Calculations on vacancy-ordered double perovskite rubidium hexachloropalladate (Fm-3m) with r²SCAN+rVV10 yield a density-of-states mass of conduction electrons of 1.4 m_0, an effective density of states for electrons at room temperature of 4.3e+19 cm⁻³, an energy separation to the next conduction band of 0.78 eV, a hole mass of 1.9 m_0, a m*_DOS,h of 7.4 m_0 and a valence-band effective DOS at room temperature of 5.1e+20 cm⁻³. Calculations on SrTiSiO5 (C2/c) with r²SCAN yield a density-of-states mass of conduction electrons of 6.2 m_0, an effective density of states for electrons at room temperature of 3.8e+20 cm⁻³, an energy separation to the next conduction band of 0.05 eV, a hole mass of 2.8 m_0, a m*_DOS,h of 4.7 m_0 and a valence-band effective DOS at room temperature of 2.5e+20 cm⁻³. With r²SCAN+rVV10, we obtain for KDyMgCl6 (P-31c) a density-of-states mass of conduction electrons of 5.7 m_0, an effective density of states for electrons at room temperature of 3.4e+20 cm⁻³, an energy separation to the next conduction band of 0.00 eV, a hole mass of 7.3 m_0, a m*_DOS,h of 13 m_0 and a valence-band effective DOS at room temperature of 1.2e+21 cm⁻³. Calculations on RbNa2AsO4 (I-42m) with r²SCAN yield a density-of-states mass of conduction electrons of 0.45 m_0, an effective density of states for electrons at room temperature of 7.5e+18 cm⁻³, an energy separation to the next conduction band of 3.49 eV, a hole mass of 6.9 m_0, a m*_DOS,h of 15 m_0 and a valence-band effective DOS at room temperature of 1.5e+21 cm⁻³. Calculations on CdSiAsP (I2_12_12_1) with r²SCAN yield a density-of-states mass of conduction electrons of 0.35 m_0, an effective density of states for electrons at room temperature of 5.1e+18 cm⁻³, an energy separation to the next conduction band of 0.31 eV, a hole mass of 0.40 m_0, a m*_DOS,h of 0.40 m_0 and a valence-band effective DOS at room temperature of 6.4e+18 cm⁻³. Calculations on (NH4)2Zn(H2P2O7)2·2H2O (P-1) with r²SCAN+rVV10 yield a density-of-states mass of conduction electrons of 0.50 m_0, an effective density of states for electrons at room temperature of 9e+18 cm⁻³, an energy separation to the next conduction band of 2.23 eV, a hole mass of 17 m_0, a m*_DOS,h of 12 m_0 and a valence-band effective DOS at room temperature of 1e+21 cm⁻³. With r²SCAN+U+rVV10, we obtain for ordered Zr0.5Ti0.5I3 (C2/m) a density-of-states mass of conduction electrons of 2.7 m_0, an effective density of states for electrons at room temperature of 1.1e+20 cm⁻³, a ΔE to next CB (same spin) of 0.24 eV, a hole mass of 8.6 m_0, a m*_DOS,h of 5.6 m_0 and a valence-band effective DOS at room temperature of 3.3e+20 cm⁻³. Calculations on Nb15MoO40F (C2) with r²SCAN yield a density-of-states mass of conduction electrons of 2.3 m_0, an effective density of states for electrons at room temperature of 8.8e+19 cm⁻³, an energy separation to the next conduction band of 0.02 eV, a hole mass of 6.4 m_0, a m*_DOS,h of 6.1 m_0 and a valence-band effective DOS at room temperature of 3.7e+20 cm⁻³. Calculations on CsRbAuI (R3m) with r²SCAN+rVV10 yield a density-of-states mass of conduction electrons of 0.49 m_0, an effective density of states for electrons at room temperature of 8.6e+18 cm⁻³, an energy separation to the next conduction band of 1.41 eV, a hole mass of 4.9 m_0, a m*_DOS,h of 12 m_0 and a valence-band effective DOS at room temperature of 1.1e+21 cm⁻³. With r²SCAN+rVV10, we obtain for Rb2LiNbS4 (Fddd) a density-of-states mass of conduction electrons of 2.6 m_0, an effective density of states for electrons at room temperature of 1.1e+20 cm⁻³, an energy separation to the next conduction band of 0.00 eV, a hole mass of 2.0 m_0, a m*_DOS,h of 3.5 m_0 and a valence-band effective DOS at room temperature of 1.6e+20 cm⁻³. With r²SCAN+rVV10, we obtain for C16H20N6O8Zn (P-1) a density-of-states mass of conduction electrons of 3.3 m_0, an effective density of states for electrons at room temperature of 1.5e+20 cm⁻³, an energy separation to the next conduction band of 0.33 eV, a hole mass of 22 m_0, a m*_DOS,h of 14 m_0 and a valence-band effective DOS at room temperature of 1.3e+21 cm⁻³. Calculations on AgAl2Te3Br (Cm) with r²SCAN+rVV10 yield a density-of-states mass of conduction electrons of 0.79 m_0, an effective density of states for electrons at room temperature of 1.8e+19 cm⁻³, an energy separation to the next conduction band of 0.18 eV, a hole mass of 0.64 m_0, a m*_DOS,h of 1.5 m_0 and a valence-band effective DOS at room temperature of 4.4e+19 cm⁻³.